Q: What does ωB97M-V/SMD//B3LYP-D4 with no outer waters give for the aqueous conversion of [VO(H2O2)(O2)2]⁻ (roughly pentagonal pyramidal, singlet, ligand bound by 4 O and 1 OH, protonated at O and coordinated O) to [VO(HO2)2(O2)]⁻ (pentagonal pyramidal, singlet, ligand bound by 4 O and 1 OH, protonated at O and coordinated O) (balanced by liquid water; ligand, in any protonation state: peroxide) (remark: not checked against measurements)?
A: The standard Gibbs free energy change at 25 °C is -1.1 kJ mol⁻¹.

Q: What does r2SCAN-D4/SMD//B3LYP-D4 with no outer waters give for the aqueous conversion of [Hf(NO2)(OH)3(H2O)2] (distorted octahedral, singlet, ligand bound by 1 O) to [Hf(NO2)(OH)3(H2O)3] (pentagonal bipyramidal, singlet, ligand bound by 1 N) (balanced by liquid water; ligand, in any protonation state: nitrite) (remark: not checked against measurements)?
A: The standard Gibbs free energy change at 25 °C is 29.8 kJ mol⁻¹.

Task: estimate the ωB97M-V/SMD//B3LYP-D4 with no outer waters result for the aqueous conversion of [Zn(H2O)6]²⁺ (octahedral, singlet) to [Zn(H2O)5]²⁺ (trigonal bipyramidal, singlet) (balanced by liquid water) (remark: not checked against measurements).
Answer: standard Gibbs free energy change at 25 °C 15.4 kJ mol⁻¹

Task: estimate the PBE0-D3(BJ)/SMD//B3LYP-D4 with no outer waters result for the aqueous conversion of [SiF4(H2O)2] (octahedral, singlet) to [SiF4] (tetrahedral, singlet) (equation balanced using liquid H2O) (remark: not checked against measurements).
Answer: standard Gibbs free energy change at 25 °C 3.9 kJ mol⁻¹